Computed values

When an O atom (of a hydroxyl; neighbours Ga at 1.89 Å (which has 4 O), Ga at 1.89 Å (4 O); H at 1.005 Å; 1.0 Å from the defect) at interstitial H (charge +1; as a hydroxyl; nearest metals Ga at 2.4 Å, Zn at 2.6 Å, Ga at 2.6 Å, Ga at 3.1 Å and Zn at 3.1 Å) in am-InGaZnO4 is calculated with LAK with a full core hole on r2SCAN geometries (remark: such values missed their lab check; a learned potential made the glass), the oxygen K-edge absorption threshold shift ΔE relative to the same atom in the absence of the defect is 1.92 eV and the O K-edge absorption centroid shift relative to the same atom without the defect is 1.30 eV.